First-principles data

ZrSiO4 (I41/amd), Y on Zr's site, charge 0, spin 1/2, about C1 symmetry, nucleus: O with 1 Si at 1.60 Å, 1 Zr at 2.16 Å and 1 Y at 2.37 Å, 2.46 Å from the atom with the most spin by HSE06 (remark: the defect's images may have set the spin's place) => net p spin on the atom (in its PAW sphere) 0.065 electrons
boron nitride (F-43m, cubic), magnesium-on-boron substitution (Mg_B), charge +1, spin 1, about C3v symmetry, nucleus: N with 4 B at 1.55 to 1.57 Å, 2.37 Å from the atom with the most spin, mean of 6 alike by HSE06 (remark: probably depends on the cell's size) => net p spin on the atom (in its PAW sphere) 0.048 electrons
hafnium orthosilicate (I4_1/amd, tetragonal), vacancy-titanium pair (V_Hf–Ti_Hf), charge -1, spin 1/2, about C1 symmetry, nucleus: O with 1 Si at 1.58 Å and 1 Hf at 2.00 Å, 2.9 Å from the atom with the most spin by HSE06 (remark: this charge is never the stable one) => net p spin on the atom (in its PAW sphere) 0.020 electrons
disilicon dinitride oxide (Cmc2_1, orthorhombic), nickel-on-silicon substitution (Ni_Si), charge -2, spin 1, about C1 symmetry, nucleus: N with 2 Si at 1.65 Å and 1 Ni at 1.95 Å, 1.95 Å from the atom with the most spin, mean of 2 alike by HSE06 => net p spin on the atom (in its PAW sphere) 0.033 electrons
monoclinic zirconium dioxide, yttrium-carbon pair (Y_Zr–C_O), charge +2, spin 1/2, on the O site with 3 Zr at a mean 2.09 Å, about C1 symmetry, nucleus: O with 1 C at 1.37 Å, 1 Zr at 2.15 Å and 1 Y at 2.30 Å, 1.37 Å from the atom with the most spin by HSE06 => net p spin on the atom (in its PAW sphere) 0.089 electrons
hafnia (Pca2_1, orthorhombic), zirconium-on-hafnium substitution (Zr_Hf), charge -1, spin 1/2, about C1 symmetry, nucleus: O with 3 Hf at 2.03 to 2.16 Å, 3.54 Å from the atom with the most spin by HSE06 (remark: the electron may be partly the host's own) => net p spin on the atom (in its PAW sphere) 0.016 electrons
wurtzite zinc(II) oxide, tin-magnesium pair (Sn_Zn–Mg_Zn), charge +1, spin 1/2, about Cs symmetry, nucleus: O with 1 Mg at 2.02 Å, 1 Sn at 2.02 Å and 2 Zn at 2.05 Å, 2.02 Å from the atom with the most spin by HSE06 (remark: probably depends on the cell's size) => net p spin on the atom (in its PAW sphere) 0.047 electrons
alpha-aluminum oxide (R-3c, rhombohedral), cobalt interstitial (Co_i), charge 0, spin 1/2, about C1 symmetry, nucleus: O with 4 Al at 1.89 to 2.00 Å, 2.37 Å from the atom with the most spin by HSE06 (remark: this charge is never the stable one) => net p spin on the atom (in its PAW sphere) 0.015 electrons
β-Ga2O3 (C2/m), Fe on Ga's site next to Sn on Ga's site, charge +1, spin 5/2, on the Ga site with 6 O at a mean 2.00 Å and the Ga site with 6 O at a mean 2.00 Å, about C1 symmetry, nucleus: O with 2 Ga at 1.84 Å and 1 Fe at 1.93 Å, 1.93 Å from the atom with the most spin by HSE06 => net p spin on the atom (in its PAW sphere) 0.096 electrons
rutile germania (P4_2/mnm, tetragonal), vacancy-arsenic pair (V_O–As_Ge), charge 0, spin 1/2, about Cs symmetry, nucleus: O with 2 Ge at 1.83 to 1.92 Å and 1 As at 1.97 Å, 1.92 Å from the atom with the most spin by HSE06 (remark: this charge is never the stable one) => net p spin on the atom (in its PAW sphere) 0.070 electrons
ordered Hf0.5Zr0.5O2 (Pc, monoclinic), fluorine-aluminum pair (F_O–Al_Zr), polar orthorhombic phase, Hf and Zr in alternate (001) planes, charge -1, spin 1/2, on the O site with 1 Hf and 2 Zr at a mean 2.11 Å, about C1 symmetry, nucleus: O with 2 Zr at 2.11 to 2.31 Å and 2 Hf at 2.13 to 2.18 Å, 2.31 Å from the atom with the most spin by HSE06 => net p spin on the atom (in its PAW sphere) 0.022 electrons
anatase titania (I4_1/amd, tetragonal), fluorine-aluminum pair (F_O–Al_Ti), charge +1, spin 1/2, about C1 symmetry, nucleus: O with 1 Al at 1.84 Å and 2 Ti at 1.90 to 1.98 Å, 2.65 Å from the atom with the most spin by HSE06 (remark: a lower, rearranged state exists) => net p spin on the atom (in its PAW sphere) 0.033 electrons
wurtzite GaN (P63mc), Fe on Ga's site next to P on N's site, charge 0, spin 5/2, about C3v symmetry, nucleus: N with 3 Ga at 1.94 Å and 1 Fe at 1.95 Å, 1.95 Å from the atom with the most spin, mean of 3 alike by HSE06 => net p spin on the atom (in its PAW sphere) 0.100 electrons
quartz (silicon dioxide) (P3_221, trigonal), vacancy-sulfur pair (V_O–S_O), charge +1, spin 1/2, about C1 symmetry, nucleus: O with 2 Si at 1.61 to 1.63 Å, 1.63 Å from the atom with the most spin by HSE06 (remark: this charge is never the stable one) => net p spin on the atom (in its PAW sphere) 0.052 electrons
antiferrodistortive STO, vanadium-on-titanium substitution, charge -1, spin 1, about C1 symmetry, nucleus: O with 1 Ti at 1.88 Å, 1 V at 1.99 Å and 3 Sr at 2.66 to 2.76 Å, 1.99 Å from the atom with the most spin, mean of 2 alike by HSE06 (remark: some of the distortion may be the host's own) => net p spin on the atom (in its PAW sphere) -0.010 electrons
2H-aluminum nitride, titanium-silicon pair (Ti_Al–Si_Al), charge 0, spin 1, about C1 symmetry, nucleus: N with 3 Al at 1.84 to 1.85 Å and 1 Ti at 2.18 Å, 2.18 Å from the atom with the most spin by HSE06 => net p spin on the atom (in its PAW sphere) -0.001 electrons